{"formula": "Al₂NiO₄", "sg": "I4₁/amd, no. 141", "case": "Pb_Al center, sublattice concentration 1/8", "xc": "PBEsol", "density of states within about 0.4 eV of the Fermi level [states/eV per atom]": 0.381, "spin polarisation near the Fermi level [%]": -93.59, "net spin moment of the cell [μB]": 7.017, "largest spin moment on one atom [μB]": 1.456}
{"formula": "AlCuPtPd", "sg": "Fmmm, no. 69", "xc": "r2SCAN", "density of states within about 0.4 eV of the Fermi level [states/eV per atom]": 0.250, "shear modulus (Hill average) [GPa]": 66.09, "Young's modulus (Hill average) [GPa]": 178.2, "energy of mixing from Pt2CuAl and Pd2CuAl in the Pmmm structure [meV/atom]": -14.58, "Poisson's ratio (Hill average)": 0.348, "longitudinal speed of sound in a polycrystal [km/s]": 4.874}
{"formula": "Ga₂InPd₈", "sg": "Immm, no. 71", "case": "Zn_Pd center (next to 2 Ga, 2 In and 7 Pd), sublattice concentration 1/24", "xc": "r2SCAN", "density of states within about 0.4 eV of the Fermi level [states/eV per atom]": 0.333}
{"formula": "Zn₈Ag₈TaSc₁₅", "sg": "I4mm, no. 107", "xc": "PBEsol", "density of states within about 0.4 eV of the Fermi level [states/eV per atom]": 0.896}
{"formula": "Ru₂BaAsP", "sg": "I4mm, no. 107", "case": "Ge_As center, sublattice concentration 1/5", "xc": "HSE12s", "density of states within about 0.4 eV of the Fermi level [states/eV per atom]": 0.258}
{"formula": "AlZrMg₁₄", "sg": "Amm2, no. 38", "xc": "HSE06", "density of states within about 0.4 eV of the Fermi level [states/eV per atom]": 0.414}
{"formula": "A15 RhCr₃", "xc": "PBEsol", "density of states within about 0.4 eV of the Fermi level [states/eV per atom]": 1.420}
{"formula": "AlPd₆Ba₂As", "sg": "R-3m, no. 166", "case": "Ga_Al center, sublattice concentration 1/4", "xc": "vdW-DF2", "density of states within about 0.4 eV of the Fermi level [states/eV per atom]": 0.375}
{"formula": "In₂Pt₃", "sg": "P6₃/mmc, no. 194", "case": "Pb_In center (site 2 of 3), sublattice concentration 1/16", "xc": "HISS", "density of states within about 0.4 eV of the Fermi level [states/eV per atom]": 0.161}
{"formula": "Ga₆Cu₆Y", "sg": "C2/m, no. 12", "xc": "SG4", "density of states within about 0.4 eV of the Fermi level [states/eV per atom]": 0.258}
{"formula": "ZnCo₂Zr", "sg": "P4/mmm, no. 123", "case": "Hg_Zn center, sublattice concentration 1/8", "xc": "HSE06", "density of states within about 0.4 eV of the Fermi level [states/eV per atom]": 0.186}
{"formula": "In₃Pt₁₂Fe", "sg": "P4/mmm, no. 123", "case": "neutral Va_Pt center (site 3 of 5), calculated in a cell of 32 atoms", "xc": "r2SCAN+rVV10", "density of states within about 0.4 eV of the Fermi level [states/eV per atom]": 0.629, "spin polarisation near the Fermi level [%]": 3.16, "net spin moment of the cell [μB]": 9.775, "largest spin moment on one atom [μB]": 3.610}
{"formula": "Al₁₂Mo", "sg": "Im-3, no. 204", "case": "neutral Alᵢ center, calculated in a cell of 52 atoms", "xc": "SCAN+rVV10", "remark": "doubtful", "density of states within about 0.4 eV of the Fermi level [states/eV per atom]": 0.304}
{"formula": "V₅Se₄", "sg": "I4/m, no. 87", "case": "Lu_V center (12-fold site), sublattice concentration 1/15", "xc": "HISS", "remark": "doubtful: the cells may be in different spin or electronic states, so their differences needn't come from the stated change", "density of states within about 0.4 eV of the Fermi level [states/eV per atom]": 0.367}
{"formula": "VHf₆CN₆", "sg": "I4/mmm, no. 139", "xc": "EV93", "density of states within about 0.4 eV of the Fermi level [states/eV per atom]": 0.380}
{"formula": "RhIr₃Y₂", "sg": "R-3m, no. 166", "case": "Co_Rh center, sublattice concentration 1/4", "xc": "PBEsol", "density of states within about 0.4 eV of the Fermi level [states/eV per atom]": 0.797}
{"formula": "Al₁₂W", "sg": "Im-3, no. 204", "case": "Pb_W center, sublattice concentration 1/4", "xc": "PBEsol", "density of states within about 0.4 eV of the Fermi level [states/eV per atom]": 0.318}
{"formula": "CaYAgCu", "sg": "F-43m", "xc": "SG4", "density of states within about 0.4 eV of the Fermi level [states/eV per atom]": 0.696}
{"formula": "ZnSnSrSb₂", "sg": "Cmc2₁, no. 36", "xc": "r2SCAN", "density of states within about 0.4 eV of the Fermi level [states/eV per atom]": 0.128}
{"formula": "AgPdRb₂F₆", "sg": "I4/mmm, no. 139", "case": "Ba_Rb center, sublattice concentration 1/6", "xc": "HSE06", "remark": "doubtful: a missing or small moment may come from starting with too little spin, or none", "density of states within about 0.4 eV of the Fermi level [states/eV per atom]": 0.163}
{"formula": "NiVP", "sg": "P-62m, no. 189", "case": "neutral Va_Ni center, calculated in a cell of 27 atoms", "xc": "optB88-vdW", "density of states within about 0.4 eV of the Fermi level [states/eV per atom]": 0.945}
{"formula": "PdTi₁₀Sb₅", "sg": "C2, no. 5", "case": "neutral Va_Ti center (6-fold site), calculated in a cell of 32 atoms", "xc": "HSE06", "density of states within about 0.4 eV of the Fermi level [states/eV per atom]": 0.603}
{"formula": "La₂O", "sg": "P4/mmm, no. 123", "case": "N_O center, sublattice concentration 1/8", "xc": "r2SCAN", "density of states within about 0.4 eV of the Fermi level [states/eV per atom]": 0.852}
{"formula": "SnCuAg₂Se₄", "sg": "I-4, no. 82", "case": "neutral Agᵢ center, calculated in a cell of 32 atoms", "xc": "HISS", "density of states within about 0.4 eV of the Fermi level [states/eV per atom]": 0.406}